When an O vacancy (charge +1; the missing O was bonded to 1 In and 2 Ga; nearest metals Ga at 1.8 Å, Ga at 2.0 Å, In at 3.1 Å, Ga at 3.2 Å and Zn at 3.3 Å) in amorphous multicomponent oxide with In, Ga and Zn cations in a mole ratio of 1:4:1 is calculated with LAK on r2SCAN geometries (remark: not checked against measurements; a learned potential made the glass; this form is never the stable one in HSE06), the root-mean-square width of the entire electron spin resonance spectrum arising from indium, gallium and hydrogen hyperfine interactions is 113.5 mT, the rms EPR linewidth ΔB_rms (whole pattern, In, Ga and H hyperfine structure, top-contributing nucleus left out) is 7.3 mT and the fractional spin participation ratio in a supercell of approximately 170 atoms is 0.028.

We ran r2SCAN on an O vacancy (charge +1; the missing O was bonded to 2 Ga and 1 Zn; nearest metals Ga at 1.8 Å, Zn at 2.2 Å, Ga at 2.9 Å, Zn at 2.9 Å and Ga at 3.2 Å) in amorphous Ga-Zn-O with Ga:Zn = 1:1 (remark: not checked against measurements; a learned potential made the glass; this form is never the stable one in HSE06) and found that its root-mean-square width of the entire electron spin resonance spectrum arising from indium, gallium and hydrogen hyperfine interactions is 107.3 mT, its rms EPR linewidth ΔB_rms (whole pattern, In, Ga and H hyperfine structure, top-contributing nucleus left out) is 2.2 mT and its fractional spin participation ratio in a supercell of approximately 160 atoms is 0.028.

When an O vacancy holding two H (charge +1; as two H on metals; the missing O was bonded to 4 In and 1 Zn; nearest metals Zn at 1.9 Å, In at 2.4 Å, In at 2.6 Å, In at 2.8 Å and In at 2.8 Å) in amorphous In-Zn-O with In:Zn = 5:1 is calculated with r2SCAN (remark: not checked against measurements; a learned potential made the glass; the structure isn't a minimum in HSE06; this form is never the stable one in HSE06), the root-mean-square width of the entire electron spin resonance spectrum arising from indium, gallium and hydrogen hyperfine interactions is 34.3 mT, the rms EPR linewidth ΔB_rms (whole pattern, In, Ga and H hyperfine structure, top-contributing nucleus left out) is 20.7 mT and the fractional spin participation ratio in a supercell of approximately 170 atoms is 0.060.

We ran r2SCAN on an O vacancy (charge +1; the missing O was bonded to 3 Ga; nearest metals Ga at 1.8 Å, Ga at 1.8 Å, Ga at 2.0 Å, Ga at 3.3 Å and Ga at 3.5 Å) in amorphous In-Ga-O with In:Ga = 1:5 (remark: not checked against measurements; a learned potential made the glass; this form is never the stable one in HSE06) and found that its root-mean-square width of the entire electron spin resonance spectrum arising from indium, gallium and hydrogen hyperfine interactions is 88.4 mT, its rms EPR linewidth ΔB_rms (whole pattern, In, Ga and H hyperfine structure, top-contributing nucleus left out) is 12.0 mT and its fractional spin participation ratio in a supercell of approximately 180 atoms is 0.034.

When an O vacancy holding one H (charge 0; as H on metal; the missing O was bonded to 3 Ga; nearest metals Ga at 1.7 Å, Ga at 1.9 Å, Ga at 2.2 Å, Zn at 3.1 Å and Ga at 3.1 Å) in amorphous Ga-Zn oxide (Ga:Zn = 2:1) is calculated with LAK on r2SCAN geometries (remark: not checked against measurements; a learned potential made the glass; this form is never the stable one in HSE06), the root-mean-square width of the entire electron spin resonance spectrum arising from indium, gallium and hydrogen hyperfine interactions is 104.9 mT, the rms EPR linewidth ΔB_rms (whole pattern, In, Ga and H hyperfine structure, top-contributing nucleus left out) is 17.0 mT and the fractional spin participation ratio in a supercell of approximately 170 atoms is 0.037.

We ran LAK on r2SCAN geometries on an O vacancy (charge +1) in amorphous multicomponent oxide with In, Ga and Zn cations in a mole ratio of 2:1:1 (remark: not checked against measurements; a learned potential made the glass; such forms are almost never the stable ones; some sites may ionize in a larger cell) and found that its standard deviation of the full EPR spectrum due to In, Ga and H hyperfine coupling, averaged over 24 sites is 206.2 mT, its σ of the entire EPR pattern (In, Ga and H hfs), min of 24 sites is 45.0 mT, its rms width of the whole ESR spectrum from In, Ga and H hyperfine splittings (largest of 24 sites) is 420.7 mT and its SD (1σ) of the rms width of the whole EPR hyperfine pattern (In, Ga and H nuclei, 24 sites) is 117.8 mT.

When interstitial H (charge 0; as H on metal; nearest metals Zn at 1.7 Å, In at 2.6 Å, In at 2.8 Å, In at 3.0 Å and Ga at 3.2 Å) in amorphous InGaZnO4 of low density (4.75 g/cm³) is calculated with HSE06 on r2SCAN geometries (remark: not checked against measurements; a learned potential made the glass; the structure isn't a minimum in HSE06; this form is never the stable one in HSE06), the root-mean-square width of the entire electron spin resonance spectrum arising from indium, gallium and hydrogen hyperfine interactions is 22.7 mT, the rms EPR linewidth ΔB_rms (whole pattern, In, Ga and H hyperfine structure, top-contributing nucleus left out) is 11.7 mT and the fractional spin participation ratio in a supercell of approximately 170 atoms is 0.028.

We ran LAK on r2SCAN geometries on an O vacancy (charge +1; the missing O was bonded to 1 In and 2 Zn; nearest metals Zn at 1.9 Å, Zn at 1.9 Å, In at 2.3 Å, Zn at 2.8 Å and Zn at 3.1 Å) in amorphous multicomponent oxide with In, Ga and Zn cations in a mole ratio of 5:1:6 (remark: not checked against measurements; a learned potential made the glass; it may ionize in a larger cell; this form is never the stable one in HSE06) and found that its root-mean-square width of the entire electron spin resonance spectrum arising from indium, gallium and hydrogen hyperfine interactions is 22.4 mT, its rms EPR linewidth ΔB_rms (whole pattern, In, Ga and H hyperfine structure, top-contributing nucleus left out) is 16.8 mT and its fractional spin participation ratio in a supercell of approximately 160 atoms is 0.083.

We ran LAK on r2SCAN geometries on an O vacancy (charge +1; the missing O was bonded to 2 In and 2 Ga; nearest metals Ga at 1.9 Å, In at 2.3 Å, Ga at 2.5 Å, In at 2.8 Å and In at 3.6 Å) in amorphous multicomponent oxide with In, Ga and Zn cations in a mole ratio of 2:3:1 (remark: not checked against measurements; a learned potential made the glass; it may ionize in a larger cell; this form is never the stable one in HSE06) and found that its root-mean-square width of the entire electron spin resonance spectrum arising from indium, gallium and hydrogen hyperfine interactions is 78.1 mT, its rms EPR linewidth ΔB_rms (whole pattern, In, Ga and H hyperfine structure, top-contributing nucleus left out) is 28.9 mT and its fractional spin participation ratio in a supercell of approximately 170 atoms is 0.040.

When an O vacancy (charge +1; the missing O was bonded to 1 Ga and 3 Zn; nearest metals Ga at 1.7 Å, Zn at 1.7 Å, Zn at 2.2 Å, Zn at 2.6 Å and Zn at 2.9 Å) in amorphous In-Ga-Zn oxide (In:Ga:Zn = 1:1:4) is calculated with LAK on r2SCAN geometries (remark: not checked against measurements; a learned potential made the glass; this form is never the stable one in HSE06), the root-mean-square width of the entire electron spin resonance spectrum arising from indium, gallium and hydrogen hyperfine interactions is 100.3 mT, the rms EPR linewidth ΔB_rms (whole pattern, In, Ga and H hyperfine structure, top-contributing nucleus left out) is 4.4 mT and the fractional spin participation ratio in a supercell of approximately 160 atoms is 0.040.

We ran HSE06 on r2SCAN geometries on an O vacancy holding two H (charge +1; as H2; the missing O was bonded to 2 In, 1 Ga and 1 Zn; nearest metals Zn at 2.3 Å, In at 2.3 Å, In at 2.5 Å, Ga at 2.5 Å and In at 3.3 Å) in amorphous multicomponent oxide with In, Ga and Zn cations in a mole ratio of 1:2:1 (remark: not checked against measurements; a learned potential made the glass; this form is never the stable one in HSE06) and found that its root-mean-square width of the entire electron spin resonance spectrum arising from indium, gallium and hydrogen hyperfine interactions is 152.0 mT, its rms EPR linewidth ΔB_rms (whole pattern, In, Ga and H hyperfine structure, top-contributing nucleus left out) is 44.2 mT and its fractional spin participation ratio in a supercell of approximately 170 atoms is 0.068.

We ran LAK on r2SCAN geometries on an O vacancy holding one H (charge 0; as H on metal; the missing O was bonded to 1 Ga and 3 Zn; nearest metals Ga at 1.8 Å, Zn at 1.9 Å, Zn at 2.2 Å, Zn at 2.7 Å and Zn at 3.3 Å) in amorphous In-Ga-Zn oxide (In:Ga:Zn = 1:3:6) (remark: not checked against measurements; a learned potential made the glass; this form is never the stable one in HSE06) and found that its root-mean-square width of the entire electron spin resonance spectrum arising from indium, gallium and hydrogen hyperfine interactions is 103.6 mT, its rms EPR linewidth ΔB_rms (whole pattern, In, Ga and H hyperfine structure, top-contributing nucleus left out) is 3.9 mT and its fractional spin participation ratio in a supercell of approximately 150 atoms is 0.037.

We ran r2SCAN on an O vacancy (charge +1; the missing O was bonded to 1 In and 2 Ga; nearest metals Ga at 1.5 Å, Ga at 1.9 Å, In at 2.4 Å, Ga at 3.5 Å and Ga at 3.5 Å) in amorphous In-Ga oxide (In:Ga = 1:2) (remark: not checked against measurements; a learned potential made the glass; this form is never the stable one in HSE06) and found that its root-mean-square width of the entire electron spin resonance spectrum arising from indium, gallium and hydrogen hyperfine interactions is 60.4 mT, its rms EPR linewidth ΔB_rms (whole pattern, In, Ga and H hyperfine structure, top-contributing nucleus left out) is 25.6 mT and its fractional spin participation ratio in a supercell of approximately 180 atoms is 0.048.

When an O vacancy (charge +1; the missing O was bonded to 4 Zn; nearest metals Zn at 1.6 Å, Zn at 2.1 Å, Zn at 2.7 Å, Zn at 2.7 Å and Ga at 3.2 Å) in amorphous Ga-Zn-O with Ga:Zn = 1:5 is calculated with HSE06 on r2SCAN geometries (remark: not checked against measurements; a learned potential made the glass; this form is never the stable one in HSE06), the root-mean-square width of the entire electron spin resonance spectrum arising from indium, gallium and hydrogen hyperfine interactions is 1.1 mT, the rms EPR linewidth ΔB_rms (whole pattern, In, Ga and H hyperfine structure, top-contributing nucleus left out) is 0.5 mT and the fractional spin participation ratio in a supercell of approximately 150 atoms is 0.050.

We ran LAK on r2SCAN geometries on an O vacancy (charge +1; the missing O was bonded to 3 Ga; nearest metals Ga at 1.7 Å, Ga at 2.0 Å, Ga at 2.8 Å, Ga at 3.1 Å and Ga at 3.4 Å) in Ga2O3 (amorphous) (remark: not checked against measurements; a learned potential made the glass; it may ionize in a larger cell; this form is never the stable one in HSE06) and found that its root-mean-square width of the entire electron spin resonance spectrum arising from indium, gallium and hydrogen hyperfine interactions is 82.8 mT, its rms EPR linewidth ΔB_rms (whole pattern, In, Ga and H hyperfine structure, top-contributing nucleus left out) is 48.9 mT and its fractional spin participation ratio in a supercell of approximately 180 atoms is 0.052.

When an O vacancy (charge +1) in amorphous Ga-Zn oxide (Ga:Zn = 1:2) is calculated with LAK on r2SCAN geometries (remark: not checked against measurements; a learned potential made the glass; such forms are almost never the stable ones; some sites may ionize in a larger cell; some sites aren't minima in HSE06), the standard deviation of the full EPR spectrum due to In, Ga and H hyperfine coupling, averaged over 26 sites is 51.0 mT, the σ of the entire EPR pattern (In, Ga and H hfs), min of 26 sites is 1.0 mT, the rms width of the whole ESR spectrum from In, Ga and H hyperfine splittings (largest of 26 sites) is 153.1 mT and the SD (1σ) of the rms width of the whole EPR hyperfine pattern (In, Ga and H nuclei, 26 sites) is 38.4 mT.